{"compound": "P21/m AuAl(010) with one adsorbed F atom per cell", "system": "160 Å² surface cell, cell with β = 92°", "method": "PBEsol+SOC + Boltzmann transport", "remark": "the same calculation in r2SCAN missed its lab check on pure metals; a wider cell would probably scatter more", "diffuseness 1 - p of electron scattering (share of drift momentum lost, 0 if specular)": 0.282, "added resistivity times thickness per surface of a thick film (averaged over current directions) [μΩ cm nm]": 5.90, "added resistivity times thickness per surface of a thick film (current along [100]) [μΩ cm nm]": 8.01, "added resistivity times thickness per surface of a thick film (current perpendicular to [100]) [μΩ cm nm]": 3.78, "diffuse-scattering cross-section per defect [Å²]": 9.3, "rise in resistivity times thickness over the clean surface's, scaled to one defect per nm² [μΩ cm nm]": 1.96}
{"compound": "am-In2O3", "system": "In atom (bonded to 5 O; 2.33 Å from the defect) at an O vacancy holding one H (charge -1; as H on metal; the missing O was bonded to 3 In; nearest metals In at 1.4 Å, In at 1.9 Å, In at 2.3 Å, In at 3.1 Å and In at 3.8 Å)", "method": "HSE06 on r2SCAN geometries", "remark": "such values missed their lab check, which had only other elements; a learned potential made the glass; metals trap two of the electrons, and in HSE06 such forms are almost never as stable as charge +1", "quadrupole coupling C_Q of ¹¹⁵In [MHz]": -242}
{"compound": "an isolated pair of neutral Hg and Tl atoms", "system": "lowest electronic state found, head-on collision, by centre-of-mass energy", "method": "scalar-relativistic ωB97M-V", "remark": "not checked against measurements; lacks spin-orbit coupling, which matters here", "distance of closest approach (at 1 eV) [Å]": 2.377, "distance of closest approach (at 3 eV) [Å]": 2.158, "distance of closest approach (at 10 eV) [Å]": 1.886, "distance of closest approach (at 30 eV) [Å]": 1.625, "distance of closest approach (at 100 eV) [Å]": 1.334}
{"compound": "amorphous 10:1:1 indium-gallium-zinc oxide", "system": "O atom (bonded to 4 In; 3.56 Å from the defect) at an O vacancy holding one H (charge +1; as H on metal; the missing O was bonded to 4 In; nearest metals In at 2.2 Å, In at 2.2 Å, In at 2.5 Å, In at 3.1 Å and Zn at 3.4 Å)", "method": "DFT (r2SCAN)", "remark": "such values missed their lab check; a learned potential made the glass; the sign means little, as η is near 1", "quadrupole coupling C_Q of ¹⁷O [MHz]": 2.16, "field-gradient asymmetry η": 0.97}
{"compound": "free-standing (100) slab of antipolar orthorhombic (Pbca) ZrO2 with 6 cation layers", "system": "Miller indices refer to a 10.1 × 5.3 × 5.1 Å cell, 2 O per 27 Å² cell on each surface replaced by 2 F each", "method": "PBEsol on r2SCAN+rVV10 geometries", "remark": "not checked against measurements", "surface energy (mean of both faces, relative to the crystal and free HF and H2O at 0 K) [J/m2]": -0.94, "energy relative to the bulk monoclinic (P21/c) phase and free HF and H2O at 0 K [meV per cation]": -221.5, "energy of the crystal that it was cut from relative to the bulk monoclinic (P21/c) phase [meV per cation]": 41.0, "energy change from the bare film (per O replaced by 2 F, taking up HF and giving off H2O, negative if favorable) [eV]": -2.229, "magnitude of the difference between its faces' vacuum levels [eV]": 0.00}
{"compound": "CHCHCHCHCC adsorbed on Mo(111)", "method": "optB88-vdW//rev-vdW-DF2", "remark": "the same calculation in rev-vdW-DF2 missed its lab check", "formation energy (against CH4(g) and H2(g)) [eV]": 4.91}
{"compound": "free-standing ZrO2 slab (parent phase: monoclinic P21/c, orientation: (-111), cation layers: 6)", "system": "bare, doped with 1 La for Zr and 1 interstitial H per 44 Å² cell, dopants in the middle layers", "method": "r2SCAN+rVV10", "remark": "not checked against measurements", "solution energy (taking up hexagonal La2O3 and H2O and giving off monoclinic ZrO2) [eV per La]": 0.709, "magnitude of the change on doping in the vacuum-level step [eV]": 0.58}
{"compound": "a rearranged form of amorphous InGaZnO4 with OH, after replacing 5.2 OH per nm² by Br", "system": "1.16 nm² cell", "method": "r2SCAN+rVV10", "remark": "a rebuilt layer, which a real surface needn't reach; from a provisional projection; one patch of a glass that a learned potential made", "mean ICOHP of the intact back bonds to O before the modification (surface Zn bonded to 1 Br of the added atoms) [eV]": -1.68, "mean ICOHP of the intact back bonds to O after the modification (surface Zn bonded to 1 Br of the added atoms) [eV]": -1.91}
{"compound": "Si substituting for Ru at the coincidence interface of RuAl(110) with Si-terminated 3C-SiC(111)", "system": "1 solute per 1.64 nm², 13:20 surface unit cell match, twist angle 16.1°, SiC strain 0.8% and -1.3%", "method": "DFT (PBEsol)", "remark": "not checked against measurements; an idealized interface, with no sites tried inside the SiC", "segregation energy from a substitutional site in bulk RuAl (negative if bound) (most stable site) [eV]": -0.78}
{"compound": "amorphous SiO2", "system": "reaction Si-O + H2S → Si-SH + H-O of one molecule with one Si-O bond, at one 1.64 Å bond picked for a low product, with the attacked Si bonded to 4 O, and the leaving O to 2 Si at an angle of 128° to the bond", "method": "transition-state theory on r2SCAN+rVV10", "remark": "not checked against measurements; a learned potential made the glass; no tunnelling or back reaction", "log10 of the prefactor in s⁻¹ (including the zero-point term, 900 °C)": 12.4}
{"compound": "pristine Si(100) in the p(2×2) asymmetric-dimer structure", "system": "gain peak (mostly the antisymmetric deformation of CH3 bonded to N) in the infrared difference spectrum (after less before, reacting groups only, field normal to the surface, 20 cm-1 line width) of the step SiMe3(NMe2) → SiMe3* + NMe2*, in-plane cell area of 1.2 nm²", "method": "r2SCAN+rVV10", "remark": "not checked against measurements; this method's intensities are noisy on Si and Ge, and weak ones by twofold or more; the product may have lower forms", "infrared intensity gained (per cell, as that of one line of the same height) [km/mol]": 8.4}
{"compound": "Ir self-adatom on Ir(111) with 25 at.% Ge in the outermost layer", "method": "transition-state theory on RPBE with r2SCAN+rVV10's prefactor", "remark": "not checked against measurements; the adatom is metastable, as it's lower once it enters or rearranges the surface; the adatom is partly embedded, or the surface buckles under it; the added element's arrangement is assumed", "rate per path of hopping in the easiest direction (25 °C) [s⁻¹]": 46000, "rate per path of hopping in the easiest direction (100 °C) [s⁻¹]": 1.8e+06, "rate per path of hopping in the easiest direction (250 °C) [s⁻¹]": 1.2e+08, "rate per path of hopping in the easiest direction (400 °C) [s⁻¹]": 1.2e+09}
{"compound": "CH4 on θ-TaN(0001) with a full NH layer in place of the next N layer", "system": "coverage 1.12 × 10¹⁴ cm⁻², molecular state", "method": "rev-vdW-DF2", "remark": "not checked against measurements; an idealized termination", "adsorption energy (negative if bound) [eV]": -0.13}
{"compound": "T-phase (P4mm) PbZr0.5Ti0.5O3 (001) layer between two grounded Pt (001) contacts", "system": "17 cation planes thick, ending in PbO, ordered alloy, fcc Pt strained to fit the film, abrupt single-domain model", "method": "RPBE on r2SCAN+rVV10 geometries", "remark": "the same calculation in HSE06 missed its lab check", "electron barrier (interface that the polarization points away from) [eV]": 1.71, "electron barrier (interface that the polarization points toward) [eV]": 1.25, "hole barrier (interface that the polarization points away from) [eV]": 0.78, "hole barrier (interface that the polarization points toward) [eV]": 1.24}
{"compound": "Pca2_1 Hf0.5Zr0.5O2:(Y,Ga) with 3.12% Y and 3.12% Ga on the cation sublattice and 1.56% charge-compensating V_O on the O sublattice", "system": "zero stress, single Hf15Zr15YGaO63 SQS, single domain, axis 1 ∥ long axis, axis 3 ∥ P (fluorite reference)", "method": "DFT-LDA", "remark": "not checked against measurements", "elastic constant C44 [GPa]": 78, "elastic constant C55 [GPa]": 81, "elastic constant C66 [GPa]": 120}
{"compound": "the reaction Ru(Me-amd)* + O* → Ru(CH3NC(CH3)NCH2)* + OH* on Ru(10-11)", "system": "Me-amd: N,N'-dimethylacetamidinate", "method": "rev-vdW-DF2", "remark": "this method missed its lab check", "activation barrier from the separately adsorbed reactants [eV]": 1.47}